Sn2Ag2Ba3 [C2/m] by r2SCAN -> field gradient Vzz (Ag) 14.9 ×10²¹ V/m², field gradient's asymmetry (Ag) 0.54, field gradient Vzz (Sn) 13.5 ×10²¹ V/m², field gradient's asymmetry (Sn) 0.34
Rh2Y3Si2 [Pbcm] by r2SCAN -> elastic constant (C44) 56.1 GPa, elastic constant (C55) 55.9 GPa, elastic constant (C66) 44.5 GPa
La4N2SeS2 [C2/m] by r²SCAN+rVV10 -> computed band gap 1.2 eV
TaMo2Si6 [C222] by r2SCAN -> field gradient Vzz (Ta) -9.01 ×10²¹ V/m², field gradient's asymmetry (Ta) 0.21, quadrupole coupling size (Ta) 690 MHz, highest NQR line (Ta) 147 MHz, field gradient Vzz (Mo) -2.81 ×10²¹ V/m², field gradient's asymmetry (Mo) 0.28
RbBiCu2Cl6 [R-3] by r²SCAN+rVV10 shifted to the HSE06 gap -> onset of direct absorption at 1 per μm 3.57 eV, computed onset above band gap 0.06 eV, onset of direct absorption at 10 per μm 3.87 eV, direct absorption at 589 nm 0.00 per μm, efficiency of an ideal solar cell 0.5 μm thick by direct absorption 1.0 %
NpCoRb2O6 [I4/mmm] by r²SCAN+U -> distance to the next valence band of its spin 0.05 eV
IrCaF6 [Fm-3m] by r2SCAN -> density 3.94 g/cm³
MoLaN3 [R3c] by r2SCAN -> electron density of states mass 4.5 m_e, effective density of conduction states at 300 K 2.4e+20 per cm³, distance to the next conduction band 0.00 eV, hole mass 1.3 m_e, hole density of states mass 2.8 m_e, effective density of valence states at 300 K 1.2e+20 per cm³
La2YAg [P4mm] by r2SCAN -> resistivity times mean free path along worst axis 135 ×10⁻¹⁶ Ω m²
SnCuPt6 [Fm-3m] by r2SCAN -> plasma frequency 4.17 eV, rms Fermi velocity 3.53 ×10⁵ m/s, resistivity times mean free path 10.5 ×10⁻¹⁶ Ω m²
Al5Ag4Ba2Li [Amm2] by r2SCAN -> formation energy -0.3 eV/atom
C2H12Br4HgN6 [C2/c] by r²SCAN+rVV10 -> nearest neighbours (N–H) 1.01 Å, nearest neighbours (C–N) 1.33 Å, nearest neighbours (H–Br) 2.50 Å, nearest neighbours (Hg–Br) 2.58 Å
Al3LaO6 [C2/c] by r2SCAN -> electron mass (at 7° from the normal to the bc plane) 0.48 m_e, electron mass (along b) 0.49 m_e, electron mass (at 7° from c) 0.51 m_e
Ga5Dy3 [Pnma] by r2SCAN -> resistivity times mean free path along worst axis 37.8 ×10⁻¹⁶ Ω m²
Sn2SCl2 [P21/m] by r²SCAN+rVV10 -> mean Bader basin volume (Sn) 26.5 Å³, mean Bader basin volume (S) 31.1 Å³, mean Bader basin volume (Cl) 26.8 Å³
Au6MgCa5 [Immm] by r2SCAN -> permittivity at 633 nm (ε1) -7.1, permittivity at 633 nm (ε2) 6.6